Calculated properties

crystal  case  functional  remark  initial-state O 1s core-level shift (CLS) from the mean O binding energy in the defect-free film [eV]  ΔE_B(O 1s, initial state) with respect to the same site in the defect-free cell [eV]
non-crystalline InGaZnO₄  O atom (bonded to 1 In and 3 Ga; to 1 In and 2 Ga without the defect; 2.72 Å from the defect) at interstitial H (charge -1; as H on metal; nearest metals Ga at 1.7 Å, Zn at 1.8 Å, Ga at 2.9 Å, Zn at 2.9 Å and Ga at 3.2 Å)  r²SCAN  not checked against measurements; a learned potential made the glass; usually not the lowest form at this charge; without the cell's charged background, about 0.2 eV higher per unit of positive charge; with the core hole its sign may differ  -0.23  -0.07
amorphous In-Ga-Zn-O (In:Ga:Zn = 4:2:3)  O atom (bonded to 2 In, 1 Ga and 1 Zn; to 2 In and 1 Zn without the defect; 2.73 Å from the defect) at an O vacancy holding one H (charge +1; as H on metal; the missing O was bonded to 1 In, 1 Ga and 1 Zn; nearest metals Ga at 2.0 Å, Zn at 2.0 Å, In at 2.2 Å, In at 3.2 Å and In at 3.3 Å)  r²SCAN  not checked against measurements; a learned potential made the glass; includes a lasting rearrangement of the glass; without the cell's charged background, about 0.2 eV higher per unit of positive charge; with the core hole its sign may differ  0.94  0.86